DFT results

Within DFT (r2SCAN), an O atom (neighbours Ga at 1.89 Å (which has 4 O), Zn at 2.06 Å (4 O), In at 2.11 Å (5 O), In at 2.54 Å (6 O); 3.25 Å from the defect) at interstitial H (charge -1; as H on metal; nearest metals Zn at 1.5 Å, Ga at 2.1 Å, In at 3.3 Å, Zn at 3.4 Å and Ga at 3.5 Å) in amorphous indium gallium zinc oxide with an atomic ratio of In:Ga:Zn = 1:2:1 (remark: such values missed their lab check; a learned potential made the glass; usually not the lowest form at this charge; includes a lasting rearrangement of the glass) is found to have a ¹⁷O QCC (C_Q) of 3.39 MHz and a quadrupolar asymmetry parameter η$_Q$ of 0.55.
An O atom (bonded to 1 Ga and 2 Zn; 3.91 Å from the defect) at interstitial H (charge -1; as a hydroxyl; nearest metals Zn at 2.3 Å, Zn at 2.6 Å, In at 2.9 Å, In at 3.0 Å and In at 3.3 Å) in low-density amorphous InGaZnO$_4$ (5.24 g/cm³) was studied in HSE06 on r2SCAN geometries (remark: such values missed their lab check; a learned potential made the glass; metals trap two of the electrons, and in HSE06 such forms are almost never as stable as charge +1), where its ¹⁷O QCC (C_Q) equals 4.35 MHz.